Task: estimate the r²SCAN result for Ra7Ba25O32 (P-6m2).
Answer: shear modulus 29 GPa and Young's modulus E 76 GPa